First-principles data

We ran rev-vdW-DF2//r²SCAN+rVV10 on the reaction SiH2Cl2(g) + NH2* → NH(SiH2Cl)* + HCl(g) (exchange with a surface group; the two bonds swap partners) at a surface Al atom on (101̄0) face of AlN, otherwise bare (a neighbouring N bears H, 1.23 nm² cell) (remark: not checked against measurements; no saddle was found; the reference surface relaxed to a lower form; the surface rearranged as it relaxed) and found that its E_a (from the adsorbed state) is 3.09 eV.
We ran HSE06 (partly with r²SCAN force constants) + T-matrix and Boltzmann transport on an interstitial Co atom (Coᵢ) in Si (charge +1, 2 unpaired electrons, no free-carrier scattering, 1e20 defects/cm³) (remark: the same calculation in r2SCAN missed its lab check on dopants that give free carriers; leaves out scattering by the defect's spin or reorientation) and found that its mean phonon scattering rate at 1 THz due solely to defect-induced IFC changes is 0.0025 ns⁻¹, its mean phonon scattering rate at 1.5 THz due solely to defect-induced IFC changes is 0.016 ns⁻¹, its mean phonon scattering rate at 2 THz due solely to defect-induced IFC changes is 0.069 ns⁻¹, its mean phonon scattering rate at 3 THz due solely to defect-induced IFC changes is 1.1 ns⁻¹, its mean phonon scattering rate at 4 THz due solely to defect-induced IFC changes is 15 ns⁻¹ and its mean phonon scattering rate at 6 THz due solely to defect-induced IFC changes is 34 ns⁻¹.